Computed values

B1 ZrN, H incorporated on the N sublattice, 1 in 16 by LDA -> electronic density of states near the Fermi level (within about 0.4 eV) 0.326 states/eV per atom
Bi1 Mg2 O12 Sb3 (Cmm2, No. 35) by HSE03 (remark: doubtful: it includes the strain energy of another functional's geometry) -> ΔE<sub>mix</sub> vs. P42/mnm MgBi<sub>2</sub>O<sub>6</sub> and P42/mnm MgSb<sub>2</sub>O<sub>6</sub> 4.265 meV atom⁻¹
iridium cobalt silicide IrCoSi<sub>2</sub> (P2<sub>1</sub>, No. 4), (001) surface, 9.2 Å film by LDA -> vacuum work function 4.8 eV
CdI2-type MgBr<sub>2</sub> (P-3m1, No. 164), Te incorporated on the Br sublattice, under -0.5% of biaxial strain in the (0001) plane, 1 in 18 by MACE-MPA-0+D3(BJ) (machine-learned potential) -> substitutional energy 2.9 eV
FeNi (P-6m2), (11-20) surface, 6.3 Å film by PET-OMat-S (machine-learned potential) -> γ<sub>surf</sub> 2.3 J m⁻²
4H-ZnS (P6<sub>3</sub>mc, No. 186) by MS2 -> calculated largest gap near E<sub>F</sub> 2.524 eV, calculated HOMO-LUMO gap 2.524 eV [experiment: band gap = 3.85 eV (4H)]
CsI (Fm-3m), (001) surface, 15.3 Å film by r²SCAN -> calculated min. direct gap 4.599 eV [experiment: bulk CsI (Pm-3m): band gap = 6.2 eV]
As1 P1 Si2, Ge incorporated on the As sublattice (site 2 of 3) in a sheet, 16.7% Ge by GGA-PBE (remark: doubtful: the k-mesh, or the interpolation on it, may be too coarse) -> average distance from the dopant site to its 3 nearest neighbors 2.507 angstrom
(010)-oriented Pb3 S2 Se1 surface (Immm, No. 71), 6.0 Å film by HSEsol -> IP 4.8 eV
CuAl<sub>7</sub> intermetallic (C2/m, No. 12), neutral vacant Al site (site 4 of 4), 24-atom cell, Al-rich by r²SCAN -> E<sub>form</sub> 0.8 eV
copper manganese nickel arsenide Cu<sub>2</sub>MnNiAs<sub>2</sub> (P2<sub>1</sub>/m, No. 11), Sb incorporated on the As sublattice (9-fold site), 12.5% Sb by GGA-PBE -> electronic density of states near the Fermi level (within about 0.4 eV) 0.496 states/eV per atom, spin polarization near the Fermi level 1.98 %, total spin moment per cell 13.68 μB, largest local spin magnetic moment μ<sub>spin</sub> 3.488 μB
gadolinium gallium oxide GdGaO<sub>3</sub> (C2/m, No. 12) by SevenNet-0 (machine-learned potential) -> modulus of rigidity (Hill average) 40.02 GPa, polycrystalline Young's modulus (Hill) 109.4 GPa, VRH Poisson's ratio 0.367, speed of sound (longitudinal, polycrystalline) 5.421 km/s, polycrystalline transverse sound velocity 2.487 km/s, Debye temperature from elastic constants 345.3 K
RuCoCuAl<sub>3</sub> intermetallic (Amm2, No. 38) by GGA-PBE -> formation energy from the elements -0.5 eV/atom
Pt4 S3 Te5 (P3m1, No. 156) by r2SCAN+D3(BJ) -> electronic density of states near the Fermi level (within about 0.4 eV) 0.294 states/eV per atom, ΔE<sub>mix</sub> vs. P-3m1 PtS<sub>2</sub> and P-3m1 PtTe<sub>2</sub> 54.21 meV atom⁻¹
Li2 Mo1 Si1 Te6 (Cm, No. 8), I incorporated on the Te sublattice (site 2 of 5), 1 in 18 by GGA-PBE -> length of lattice vector a 12.93 angstrom, length of lattice vector c 7.366 angstrom, average distance from the dopant site to its 3 nearest neighbors 2.871 angstrom
yttrium scandium indium nitride Y<sub>3</sub>ScIn<sub>2</sub>N<sub>6</sub> (Pmmm, No. 47), neutral native N interstitial, 24-atom cell, from the pure elements by LDA (remark: doubtful: it includes the strain energy of another functional's geometry) -> E<sub>form</sub> 0.4 eV
(11-20)-oriented B2 N1 P1 surface (R3m, No. 160), 7.2 Å film by GGA-PBEsol -> electron affinity 4.9 eV
(11-20)-oriented S1 Te1 Zn2 surface (P3m1, No. 156), 4.0 Å film by r2SCAN+D3(BJ) -> electron affinity 2.7 eV
cobalt nickel boride CoNiB<sub>2</sub> (Amm2, No. 38), (110) surface, 6.2 Å film by GGA-PBEsol -> vacuum work function 5.4 eV
niobium phosphide NbP (I4<sub>1</sub>md, No. 109), (110) surface, 4.7 Å film by GGA-PBE -> vacuum work function 4.6 eV
scandium aluminum oxide ScAlO<sub>3</sub> (R3c, No. 161) by GW (G₀W₀@PBE) -> calculated energy band gap 7.3 eV
RuCoAl<sub>4</sub> intermetallic (R-3m, No. 166), (11-20) surface, 8.1 Å film by GGA-PBE -> mean NN distance 2.433 angstrom, extent of the slab's atomic coordinates along the surface normal 6.469 angstrom, min. internuclear distance 2.382 angstrom
strontium silicide SrSi<sub>2</sub> (R-3m, No. 166) by PW91 -> electronic density of states near the Fermi level (within about 0.2 eV) 0.209 states/eV per atom, average electron speed at the Fermi level 4.352 10⁵ m/s
magnesium silicide Mg<sub>2</sub>Si (Fm-3m, No. 225), (110) surface, 4.5 Å film by SCAN -> IP 3.9 eV